{"formula": "ScGaAl2O6", "sg": "R3", "xc": "RPBE", "remark": "doubtful", "hole mass (harmonic mean over directions) [m_e]": 4.211}
{"formula": "Bi4Se4I3Br", "sg": "Pm", "xc": "rev-vdW-DF2", "hole mass (harmonic mean over directions) [m_e]": 0.852}